First-principles data

Within rVV10, C6H14AgN4O12 (P-1, no. 2) (biaxially strained by -1% in the (001) plane) is found to have a ΔE vs. the undeformed cell of 0.280 meV/atom and a ⟨σ_∥⟩ (tension positive) of -0.458 GPa.

LiLa2NbO6 (P21/c) (+0.5% uniaxial strain along [001]) was studied in PET-MAD-S 1.6+D3(BJ) (machine-learned potential), where its ΔE vs. the undeformed cell equals 0.143 meV/atom and its uniaxial stress σ (positive in tension) equals 0.739 GPa.

Within CHGNet 0.3.0 (machine-learned potential), Mn2Ru5RhGa4 (Cm, no. 8) (biaxially strained by +3% in the (010) plane) (remark: not the ground state) is found to have a ΔE vs. the undeformed cell of 10.18 meV/atom and a ⟨σ_∥⟩ (tension positive) of 3.951 GPa.

Within DFT-PBEsol, Ga3AlPAs3 (Pmm2, no. 25) (-3% [100] uniaxial strain) is found to have a ΔE vs. the undeformed cell of 7.820 meV/atom and a uniaxial stress σ (positive in tension) of -3.768 GPa.

Within DFT-r2SCAN, CdMoN2 (P6_3mc, no. 186) (-1.5% [0001] uniaxial strain) (remark: doubtful) is found to have a ΔE vs. the undeformed cell of 3.513 meV/atom.

Within MEAM (force field), CoPd2 (Immm) (+2.25% biaxial strain in the (001) plane, other dimensions held) is found to have a ΔE vs. the undeformed cell of 23.68 meV/atom and a ⟨σ_∥⟩ (tension positive) of 11.74 GPa.

Within r²SCAN+D3(BJ), SnPt4S3Se7 (P3m1) (-1.5% biaxial strain in the (0001) plane) is found to have a ΔE vs. the undeformed cell of 5.437 meV/atom and a ⟨σ_∥⟩ (tension positive) of -2.741 GPa.

anti-K2NiF4-type K4OBr2 (uniaxial strain ∥ [110]: +3%, transverse dimensions constant) was studied in DFT-r2SCAN, where its ΔE vs. the undeformed cell equals 2.228 meV/atom and its uniaxial stress σ (positive in tension) equals 0.832 GPa.

Within DFT-PBEsol, ZrNbSi2Bi2 (P4mm, no. 99) (-1.2% [001] uniaxial strain) is found to have a ΔE vs. the undeformed cell of 1.415 meV/atom and a uniaxial stress σ (positive in tension) of -1.747 GPa.

ScOI (C2/m) (-3% biaxial strain in the (100) plane, other dimensions held) was studied in r²SCAN+D3(BJ) (remark: doubtful: two programs disagree under rVV10), where its ΔE vs. the undeformed cell equals 22.19 meV/atom.

Within DFT-r2SCAN, perovskite KTaO3 (biaxially strained by +1% in the (110) plane) is found to have a ΔE vs. the undeformed cell of 3.055 meV/atom and a ⟨σ_∥⟩ (tension positive) of 4.070 GPa.

SiO2 (Cc, no. 9) (under +3% shear between [010] and [001]) was studied in PET-MAD-S 1.6 (machine-learned potential), where its ΔE vs. the undeformed cell equals 1.236 meV/atom and its tangential stress equals 0.844 GPa.

Ag4SnSiS2Te4 (Cm, no. 8) (+1.2% [010] uniaxial strain) was studied in DFT-PBEsol, where its ΔE vs. the undeformed cell equals 0.382 meV/atom and its uniaxial stress σ (positive in tension) equals 0.412 GPa.

Within MACE-MPA-0 (machine-learned potential), SrZrSb (I4/mmm, no. 139) (biaxially strained by +3.6% in the (001) plane) is found to have a ΔE vs. the undeformed cell of 20.56 meV/atom and a ⟨σ_∥⟩ (tension positive) of 2.969 GPa.

Within MACE-MPA-0 (machine-learned potential), NiCO3 (R-3c) (+2% uniaxial strain along [1-100]) (remark: not the ground state) is found to have a ΔE vs. the undeformed cell of 2.367 meV/atom and a uniaxial stress σ (positive in tension) of 4.141 GPa.

CsCl-type CsBr (Pm-3m, no. 221) (biaxially strained by -0.8% in the (110) plane) was studied in PET-OMAD-S (machine-learned potential), where its ΔE vs. the undeformed cell equals 0.480 meV/atom and its ⟨σ_∥⟩ (tension positive) equals -0.256 GPa.